{"compound": "(10-10)-oriented AlN surface, otherwise free of adsorbates", "system": "reaction B(C2H5)3(g) + NH2* → NH(B(C2H5)2)* + C2H6(g) (exchange with a surface group; the two bonds swap partners) at a surface Al atom, H on an adjacent N atom, 1.23 nm² surface cell", "method": "r²SCAN+rVV10", "remark": "charges from the smooth valence density", "Bader charge of the reacting N atom at the transition state [e]": -1.81, "Bader charge of the reacting H atom at the transition state [e]": 0.28, "Bader charge of the reacting B atom at the transition state [e]": 2.01, "Bader charge of the reacting C atom at the transition state [e]": -0.40}
{"compound": "InN(000-1) surface with hydrogen adatoms", "system": "reaction Ga(C2H5)3(g) + H* → Ga(C2H5)2* + C2H6(g) (exchange with a surface group; the molecule's C atom bonds to the surface group's H atom, and the rest of the molecule stays on the surface) at a surface N atom, H adatoms at 0.75 per surface atom, 1.30 nm² cell", "method": "r²SCAN+rVV10", "Bader charge of the reacting N atom at the transition state [e]": -1.48, "Bader charge of the reacting H atom at the transition state [e]": 0.34, "Bader charge of the reacting Ga atom at the transition state [e]": 1.38, "Bader charge of the reacting C atom at the transition state [e]": -0.33}